{"compound": "low-temperature Ru₂Ge₃ (110) surface", "system": "top layer Ge, then Ge and 2 Ru, from the bulk band edges", "method": "HSE", "ionisation energy [eV]": 4.40}
{"compound": "low quartz (SiO₂)", "system": "S_{O}–Zr_{Si}", "method": "HSE", "binding energy of the complex (positive means attraction) for S_{O}⁺ + Zr_{Si}⁰ → (S_{O}–Zr_{Si})⁺ [eV]": 0.81, "binding energy of the complex (positive means attraction) for S_{O}⁰ + Zr_{Si}⁰ → (S_{O}–Zr_{Si})⁰ [eV]": 0.14, "binding energy of the complex (positive means attraction) for S_{O}⁰ + Zr_{Si}⁻ → (S_{O}–Zr_{Si})⁻ [eV]": 0.59}
{"compound": "cubic Mn₂Al₃", "space_group": "P4₁32, no. 213", "system": "isolated Ta solute atom", "method": "r²SCAN", "remark": "it replaces Al", "dissolution enthalpy under solute-saturated conditions [eV]": 0.93, "ΔV [Å³ per solute atom]": 4.7}
{"compound": "brannerite-type MgV₂O₆", "system": "point defect Cr_{Mg}", "method": "r2SCAN with HSE06 band edges", "remark": "further charges may be stable", "transition level (4+/+) above E_v [eV]": 1.15, "transition level (4+/+) below E_c [eV]": 3.01, "donor level (+/0) above E_v [eV]": 3.02, "donor level (+/0) below E_c [eV]": 1.14}
{"compound": "Hf₀.₁Zr₀.₉O₂", "space_group": "Pbca, no. 61", "system": "disordered solid solution", "method": "HSE", "computed VBM–CBM gap [eV]": 5.42}
{"compound": "HgCd3Se4", "space_group": "P-43m", "system": "Se on Cd's site", "method": "r2SCAN+rVV10 with HSE06 band edges", "zero-phonon transition energy for electron capture by the q = +1 defect [eV]": 0.66, "relaxation energy for electron capture in charge state +1 [eV]": 0.51, "mean phonon energy of the q → q − 1 electron-capture transition with q = +1 [meV]": 18, "Huang–Rhys factor (lower bound) for electron capture in the +1 charge state": 28.6, "classical energy barrier to non-radiative electron capture by the defect in charge state +1 [eV]": 0.01}
{"compound": "cubic MgWRu₂ (111) surface", "space_group": "Fm-3m, no. 225", "system": "top layer Mg, then Ru", "method": "r²SCAN", "workfunction [eV]": 3.66}
{"compound": "tetragonal SrAg₂GeSi", "space_group": "I4mm, no. 107", "method": "r²SCAN", "V/N [A^3/atom]": 20.8}
{"compound": "triclinic ZnAl₂SeS₃ (1-10) surface", "space_group": "P1, no. 1", "system": "top layer a half-occupied layer of AlSeS, then ZnAlS₂, from the bulk band edges", "method": "HSE", "E_vac − E_CBM [eV]": 3.74}
{"compound": "trigonal Na₃InCl₆ (10-11) surface", "space_group": "P-31c, no. 163", "system": "top layer Cl, then Na", "method": "r2SCAN+rVV10", "position of filled surface states above the valence band edge [eV]": 0.60, "isotropic part of the surface stress tensor (positive for tension) [N/m]": -0.1}
{"compound": "marcasite-type NiSe2", "space_group": "Pnnm", "system": "(010) surface, ending in Se over Ni", "method": "r²SCAN", "E_CBM − E_SS (lowest unoccupied surface state) [eV]": 0.12, "isotropic part of the surface stress tensor (positive for tension) [N/m]": 1.0}
{"compound": "paralstonite BaCa(CO₃)₂ (0001) surface", "system": "top layer a half-occupied layer of Ca, then CO₃, from the bulk band edges", "method": "r²SCAN", "E_vac − E_CBM [eV]": 0.38}
{"compound": "NiAs-type PdTe (0001) surface", "system": "top layer a half-occupied layer of Te, then Pd", "method": "r²SCAN", "outward displacement of the outermost Te atoms relative to the slab centre [Å]": -0.14}
{"compound": "monoclinic V₂O₃ (100) surface", "system": "top layer O, then V", "method": "r2SCAN+U", "μ_loc (topmost V atoms) [μ_B]": 1.43}
{"compound": "1T-PtS₂", "space_group": "P-3m1, no. 164", "system": "point defect Eu_{Pt}, defect formation energy minimized over growth conditions", "method": "r2SCAN+rVV10 with HSE06 band edges", "formation energy ΔE_f with the Fermi level at the center of the bandgap [eV]": 2.06}
{"compound": "ZrO2", "space_group": "Pca21", "system": "interstitial F", "method": "r2SCAN with HSE06 band edges", "number of unpaired electrons per defect of charge +2": 1, "number of unpaired electrons per defect of charge +1": 0.00, "number of unpaired electrons per defect of charge -1": 0.00}
{"compound": "Al₀.₇₃₃Ru₀.₂₆₇As", "space_group": "F-43m, no. 216", "system": "disordered solid solution", "method": "r²SCAN", "mean absolute spin magnetic moment within Ru atomic spheres [μ_B]": 0.07}
{"compound": "CoIr4", "space_group": "I4/m", "system": "(100) surface, ending in half a plane of Co over Ir", "method": "r²SCAN", "workfunction [eV]": 5.00}
{"compound": "Ba5Ta4O15", "space_group": "P-3m1", "system": "O vacancy, site 6i at 0.16 0.84 0.39", "method": "DD-RSH-CAM", "remark": "further charges may be stable", "double donor level (2+/+) above E_v [eV]": 4.43, "double donor level (2+/+) below E_c [eV]": 1.20, "donor level (+/0) above E_v [eV]": 5.07, "donor level (+/0) below E_c [eV]": 0.56}
{"compound": "tetragonal Ti₅FeSb₂ (110) surface", "space_group": "I4/mcm, no. 140", "system": "top layer Ti₂Sb₂, then 2 Ti", "method": "r²SCAN", "workfunction [eV]": 3.90}
{"compound": "monoclinic TiNb₂C₃ (10-1) surface", "space_group": "C2/m, no. 12", "system": "top layer TiNb₂C₃, then TiNb₂C₃", "method": "r²SCAN", "isotropic part of the surface stress tensor (positive for tension) [N/m]": 3.1}
{"compound": "tetragonal Mn₅Si₂ (100) surface", "space_group": "P4₁2₁2, no. 92", "system": "top layer Mn, then Si", "method": "r²SCAN", "isotropic part of the surface stress tensor (positive for tension) [N/m]": 0.6}
{"compound": "orthorhombic Y₂MoTe₃O₁₂", "space_group": "Pnma, no. 62", "method": "r2SCAN+rVV10", "single-layer ionisation potential [eV]": 7.04, "electron affinity of an isolated layer [eV]": 3.37, "layer thickness between outermost atomic planes [Å]": 9.56, "interlayer distance in the bulk crystal [Å]": 8.68, "nearest atom-pair distance across the interlayer gap [Å]": 2.86}
{"compound": "trigonal BaPdTeO₆", "space_group": "P312, no. 149", "system": "point defect V_{O}", "method": "HSE", "double donor level (2+/+) above E_v [eV]": 0.47, "double donor level (2+/+) below E_c [eV]": 2.85, "donor level (+/0) above E_v [eV]": 2.01, "donor level (+/0) below E_c [eV]": 1.30, "acceptor level (0/-) above E_v [eV]": 2.48, "acceptor level (0/-) below E_c [eV]": 0.84}